rev-vdW-DF2 predicts that an ordered monolayer of the carboxylic acid C11H5F17O2 (R-COOH → RCOO* + ½ H2, R = 1H,1H,2H,2H-perfluorodecyl) on bare WC(0001), ending in W (2.73 molecules per nm², 1 per cell) (remark: this kind of calculation missed its lab check; such tilts were far too large; a carboxylate has bent over, and binds through its carbon too) has a tail-group tilt (from surface normal) of 50 deg.

rev-vdW-DF2 predicts that an ordered monolayer of the phosphonic acid C11H23O3P (R-PO(OH)2 → RPO3H* + ½ H2, R = undec-10-enyl) on bare Rh(111) surface (grafting density 4.02 molecules/nm², 1 per simulation cell) (remark: this kind of calculation missed its lab check; such tilts were far too large) has a tail-group tilt (from surface normal) of 49 deg.

rev-vdW-DF2 predicts that an ordered monolayer of the carboxylic acid C8H8O2 (R-COOH → RCOO* + H*, R = benzyl, H* on a surface anion) on bare rutile SnO2(110) (2.33 molecules per nm², 1 per cell) (remark: this kind of calculation missed its lab check; sensitive to the slab's thickness; such tilts were far too large) has a tail-group tilt (from surface normal) of 77 deg.

rev-vdW-DF2 gives an ordered monolayer of the alcohol C10H5F17O (R-OH → RO* + ½ H2, R = 1H,1H,2H,2H-perfluorodecyl) on bare Pt(111) surface (grafting density 2.5 molecules/nm², 1 per simulation cell) (remark: this kind of calculation missed its lab check; such tilts were far too large) a tail-group tilt (from surface normal) of 52 deg.

rev-vdW-DF2 gives an ordered monolayer of the sulfonic acid C12H26O3S (R-SO3H → RSO3* + ½ H2, R = dodecyl) on bare Ni(111) surface (grafting density 3.21 molecules/nm², 1 per simulation cell) (remark: this kind of calculation missed its lab check; such tilts were far too large) a tail-group tilt (from surface normal) of 57 deg.

rev-vdW-DF2 predicts that an ordered monolayer of the sulfonic acid C8H18O3S (R-SO3H → RSO3* + H*, R = octyl, H* on a surface anion) on bare MgO(100) surface (grafting density 3.79 molecules/nm², 1 per simulation cell) (remark: this kind of calculation missed its lab check; such tilts were far too large) has a tail-group tilt (from surface normal) of 50 deg.

rev-vdW-DF2 gives an ordered monolayer of the carboxylic acid C19H38O2 (R-COOH → RCOO* + H*, R = octadecyl, H* on a surface anion) on bare rutile TiO2(110) (grafting density 2.61 molecules/nm², 1 per simulation cell) (remark: this kind of calculation missed its lab check; sensitive to the slab's thickness; such tilts were far too large) a tail-group tilt (from surface normal) of 63 deg.

rev-vdW-DF2 predicts that an ordered monolayer of the carboxylic acid C7HF5O2 (R-COOH → RCOO* + ½ H2, R = pentafluorophenyl) on bare Ag(111) surface (grafting density 2.78 molecules/nm², 1 per simulation cell) (remark: this kind of calculation missed its lab check; such tilts were far too large) has a tail-group tilt (from surface normal) of 48 deg.

rev-vdW-DF2 predicts that an ordered monolayer of the phosphonic acid C11H25O3P (R-PO(OH)2 → RPO3H* + H*, R = undecyl, H* on a surface anion) on bare GaN(10-10) surface (grafting density 3.04 molecules/nm², 1 per simulation cell) (remark: this kind of calculation missed its lab check; such tilts were far too large; protons moved, so the layer isn't quite the equation's product) has a tail-group tilt (from surface normal) of 58 deg.

rev-vdW-DF2 gives an ordered monolayer of the amine C10H6F17N (R-NH2 → RNH2*, R = 1H,1H,2H,2H-perfluorodecyl) on bare Co(0001) (3.17 molecules per nm², 1 per cell) (remark: this kind of calculation missed its lab check; such tilts were far too large) a tail-group tilt (from surface normal) of 44 deg.